* L21 HfAu2In, Cd-for-In substitution (Cd(In)), site fraction 1/8: DFT-r2SCAN (remark: doubtful) substitutional energy -0.24 eV
* TiTa3NbC4 (No. 8): HISS+SOC (remark: doubtful: it includes the strain energy of another functional's geometry) excess enthalpy over a mechanical mixture of I4/m TiNb4C4 and I4/m TiTa4C4 -1.401 meV per atom